α-cristobalite SiO2(101) with 4.9 single silanols per nm², band of the Si-O stretch of OH bonded to Hf and Si (mixed with the torsion of OH bonded to Si; 2 modes per cell) at the reacting site before the step Hf-O-H* + GaMe3 → Hf-O-GaMe2* + CH4 (earlier: HfCl4 binds at O-H and loses Cl as HCl, then H2O replaces the grafted group's Cl with OH, releasing HCl (three times)), 1.6 nm² cell / r²SCAN+rVV10 (remark: such values missed their lab check in r2SCAN+rVV10) / position of the band's lowest-lying mode in the harmonic approximation 839 cm^-1 / ω_harm (highest mode of the band) 857 cm^-1 / ω_harm for an E-field along the surface normal 856 cm^-1 / harmonic IR band position for light polarized parallel to the surface 841 cm^-1